Calculated properties

HSE predicts that Cu₃NiO₄ in #69 has a formation energy of -0.84 eV/atom.

HISS gives CdAlSbS in #160 a theoretical band gap of 1.34 eV.

HSE03+SOC gives the (100) NiBi surface in #63 (3.7-Å-thick slab) a work function of 4.28 eV.

r2SCAN+D3(BJ)-ATM gives bromine at the tellurium position (Br_Te) in kawazulite (Bi₂Te₂Se) (substituted fraction x = 1/14) a substitution energy of -0.22 eV.

GGA-PBEsol predicts that gold at the palladium position (Au_Pd) (12-fold site) in Pd₇SnP₂ in #69 (substituted fraction x = 1/21) has a density of states within about 0.4 eV of the Fermi level of 0.445 states/eV per atom.

HISS gives MgHg₂Te₃ in #9 a theoretical band gap of 1.32 eV.

HSE gives a neutral hafnium interstitial (Hfᵢ) in Hf₃CrAl₃Ge₂ in #157 (27-atom supercell) a density of states within about 0.4 eV of the Fermi level of 0.399 states/eV per atom.

PET-OMAD-S (machine-learned potential) predicts that a neutral silicon vacancy (V_Si) (site 6 of 6) in SnSi₆ in #12 (Sn-rich limit, 42-atom supercell) has a formation energy of 1.64 eV.